DFT results

* HfSiO4 in P21, -3% biaxial strain in the (001) plane: PBE calculated band gap 4.79 eV [experimental value: unstrained HfSiO4 (amorphous): band gap = 6.0 eV]